First-principles data

diamond cubic Si (space group Fd-3m), S on Si's site, net spin 1 μB at charge +1 and 0 μB at charge 0; DFT (r2SCAN); total mass-weighted distortion ΔQ (+1/0): 0.32 amu^½ Å; largest atomic displacement between the +1 and 0 charge states: 0.02 Å
β-silicon nitride, interstitial carbon (C$_\text{i}$), spin-polarized, total moment 1 μB at charge state -3 and 0 μB at charge state -4, not the lowest-energy structure but a metastable one at charge state -3; hybrid DFT (HSE06) (remark: one charge is never the lowest (negative U); the same atoms are lower as another defect; an unsure charge correction); total mass-weighted distortion ΔQ (-3/-4): 1.40 amu^½ Å; largest atomic displacement between the -3 and -4 charge states: 0.18 Å
zincblende gallium arsenide (space group F$\bar{4}$3m, no. 216), interstitial iridium (Ir$_\text{i}$), net magnetization 1 μB (q = +2), 2 μB (q = +1); DD-r2SCAN (remark: the spin is unsure); total mass-weighted distortion ΔQ (+2/+1): 1.97 amu^½ Å; largest atomic displacement between the +2 and +1 charge states: 0.07 Å
an O vacancy near the interface of amorphous Al2O3 on amorphous In3GaZn2O8, 5.2 Å into the amorphous In3GaZn2O8 from interface 2, at a site bonded to 2 In + 2 Zn; hybrid DFT (HSE06) (remark: one site in one model; one charge is only metastable; the glass itself may hold the carrier; a lower structure may be missing; this method missed its lab check; includes rebonding); mass-weighted distortion ΔQ (+2/0): 17.7 amu^½ Å
cubic indium oxide, chromium substituting for indium (Cr$_\text{In}$), at the In site with 6 O neighbors (average distance 2.19 Å), spin moment 2 μB in the +1 charge state and 3 μB in the 0 charge state, with the 0 charge state in a metastable structure; DFT (r2SCAN); total mass-weighted distortion ΔQ (+1/0): 1.78 amu^½ Å; largest atomic displacement between the +1 and 0 charge states: 0.17 Å
alpha-quartz silica, complex formed by arsenic substituting for silicon and an oxygen monovacancy (As$_\text{Si}$–V$_\text{O}$), spin-polarized, total moment 1 μB at charge state +2 and 0 μB at charge state +1, not the lowest-energy structure but a metastable one at charge state +1; DFT (r2SCAN) (remark: it has rearranged away from the named sites; an unsure charge correction); total mass-weighted distortion ΔQ (+2/+1): 2.65 amu^½ Å; largest atomic displacement between the +2 and +1 charge states: 0.18 Å
wurtzite GaN (space group P63mc), vacancy of N next to interstitial H, net spin 0 μB at charge +2 and 1 μB at charge +1; hybrid DFT (HSE06) (remark: one charge is never the lowest (negative U)); total mass-weighted distortion ΔQ (+2/+1): 3.00 amu^½ Å; largest atomic displacement between the +2 and +1 charge states: 0.78 Å
monoclinic hafnium oxide, interstitial hydrogen (H$_\text{i}$), spin-polarized, total moment 0 μB at charge state +1 and 1 μB at charge state 0, not the lowest-energy structure but a metastable one at charge state 0; HISS (remark: one charge is never the lowest (negative U)); total mass-weighted distortion ΔQ (+1/0): 2.44 amu^½ Å; largest atomic displacement between the +1 and 0 charge states: 0.20 Å